## W2P3 [C2/m], (100) surface, 10.4 Å film
EV93 results
density of states within about 0.2 eV of the Fermi level: 0.430 states/eV per atom

## CoPt2Ni [I4/mmm]
DFT-r2SCAN results
density of states within about 0.2 eV of the Fermi level: 0.898 states/eV per atom
mean Fermi velocity: 3.486 10⁵ m/s
spin polarisation near the Fermi level: -65.27 %
largest spin moment on one atom: 2.198 μB

## TaW5 (110) [C2/m], 9.0 Å slab
DFT-r2SCAN results
density of states within about 0.2 eV of the Fermi level: 0.728 states/eV per atom

## CaPdBi [F-43m]
r2SCAN-L results
density of states within about 0.2 eV of the Fermi level: 0.721 states/eV per atom
mean Fermi velocity: 4.676 10⁵ m/s

## CuZn2Al (100) [I4/mmm], 3.8 Å slab
DFT-r2SCAN results
density of states within about 0.2 eV of the Fermi level: 0.481 states/eV per atom

## Cs2LiFeCl6, (110) film, thickness ≈ 14 Å, I substituted for the outermost Cl
DFT-r2SCAN results
density of states within about 0.2 eV of the Fermi level: 0.330 states/eV per atom
spin polarisation near the Fermi level: -85.41 %
largest spin moment on one atom: 3.954 μB

## Zr3AuC [Cmcm]
DFT-HSE06 results
density of states within about 0.2 eV of the Fermi level: 0.427 states/eV per atom

## HfVS2Se2 [Pm], sheet, thickness of 2 layers
HISS results
density of states within about 0.2 eV of the Fermi level: 0.208 states/eV per atom
spin polarisation near the Fermi level: 47.07 %
largest spin moment on one atom: 1.714 μB

## V-phase Sc2AlSi2 (100), 16.4 Å slab
DFT (LDA) results
density of states within about 0.2 eV of the Fermi level: 0.475 states/eV per atom

## PdSn (11-20) [P63/mmc], 6.1 Å slab
r2SCAN+SOC results
density of states within about 0.2 eV of the Fermi level: 0.455 states/eV per atom

## VAu3 (001) [P4/nmm], 13.3 Å slab
DFT-PBEsol results
density of states within about 0.2 eV of the Fermi level: 0.739 states/eV per atom

## MgScZr2 [P4mm]
DFT-PBEsol results
density of states within about 0.2 eV of the Fermi level: 1.158 states/eV per atom
mean Fermi velocity: 2.065 10⁵ m/s
shear modulus (Hill average): 30.39 GPa
Young's modulus (Hill average): 79.27 GPa
elastic constant C11: 116.7 GPa
elastic constant C12: 31.91 GPa

## AgAl [P4/nmm], (100) surface, 8.6 Å film
r2SCAN+D3(BJ)+SOC results
density of states within about 0.2 eV of the Fermi level: 0.364 states/eV per atom

## Cr3N (11-20) [P6322], 11.5 Å slab
DFT (LDA) results
density of states within about 0.2 eV of the Fermi level: 1.002 states/eV per atom

## Sc4Au3In [R-3m], (11-20) surface, 9.6 Å film
DFT-HSE06 results
density of states within about 0.2 eV of the Fermi level: 0.441 states/eV per atom

## Ti2V2Ir [I4/mmm], (110) surface, 4.3 Å film
DFT-PBEsol results
density of states within about 0.2 eV of the Fermi level: 1.685 states/eV per atom

## L12 Fe3Ga (311) [Pm-3m], 6.5 Å slab
DFT-HSE06 results
density of states within about 0.2 eV of the Fermi level: 0.306 states/eV per atom
spin polarisation near the Fermi level: -16.74 %
largest spin moment on one atom: 3.217 μB

## ThBrCl [P21/m]
rVV10 results
remark: doubtful
density of states within about 0.2 eV of the Fermi level: 0.491 states/eV per atom

## USi [Pnma]
DFT-PBEsol results
density of states within about 0.2 eV of the Fermi level: 1.993 states/eV per atom
spin polarisation near the Fermi level: 34.82 %
largest spin moment on one atom: 1.056 μB

## CrIr3 [P63/mmc]
DFT (LDA) results
density of states within about 0.2 eV of the Fermi level: 0.889 states/eV per atom
spin polarisation near the Fermi level: 3.41 %
largest spin moment on one atom: 0.087 μB

## Cr2Rh5, (001) film, about 10 Å thick ({11-23} on the underlying hexagonal axes)
optB88-vdW results
density of states within about 0.2 eV of the Fermi level: 1.250 states/eV per atom
spin polarisation near the Fermi level: 9.23 %
largest spin moment on one atom: 2.630 μB

## FeCoPt2 (010) [Cm], 5.4 Å slab
DFT-HSE06 results
density of states within about 0.2 eV of the Fermi level: 0.363 states/eV per atom
spin polarisation near the Fermi level: -12.95 %
largest spin moment on one atom: 3.529 μB

## WRhPt [Imm2]
DFT-r2SCAN results
density of states within about 0.2 eV of the Fermi level: 0.548 states/eV per atom
mean Fermi velocity: 6.138 10⁵ m/s

## Co2Pt, (001) film, thickness ≈ 11 Å, Fe substituted for the outermost Co
DFT (LDA) results
density of states within about 0.2 eV of the Fermi level: 1.236 states/eV per atom
largest spin moment on one atom: 2.854 μB